{"compound": "TaV2Si6", "space_group": "No. 21", "method": "r2SCAN", "DOS within ~0.2 eV of E_F [states/eV per atom]": 0.451}
{"compound": "Mo3Ru5", "space_group": "P-6m2", "method": "MS2", "DOS within ~0.2 eV of E_F [states/eV per atom]": 0.895}